compound	space group	theory	mean distance from Al to its 9 nearest neighbours [Å]	mean distance from Pb to its 9 nearest neighbours [Å]
Ba4Ca8Al3Pb	Cm	r²SCAN	3.478	3.508